Calculated properties

Formula & Space group & Case & Theory & Remark & Result \\
\hline
Al3 Ir1 & P6$_3$/mmc & iridium antisite on the aluminum site (IrAl), Al 2b site & PBEsol + defect scattering theory & not checked against measurements; the lattice has imaginary phonons in one or more functionals & direction-averaged residual resistivity per atomic percent in the dilute limit 92.9 μΩ cm per at.% \\
amorphous In-Ga-Zn oxide (In:Ga:Zn = 2:1:1) & - & O atom (bonded to 1 In, 1 Ga and 1 Zn; 2.66 Å from the defect) at interstitial H (charge -1; as a hydroxyl; nearest metals Zn at 2.4 Å, Ga at 2.9 Å, In at 2.9 Å, In at 2.9 Å and In at 3.0 Å) & DFT-r2SCAN & such values missed their lab check; a learned potential made the glass; it may ionize in a larger cell; metals trap two of the electrons, and in HSE06 such forms are almost never as stable as charge +1 & ¹⁷O quadrupole coupling constant (C_Q) 5.61 MHz; quadrupole asymmetry parameter η 0.30 \\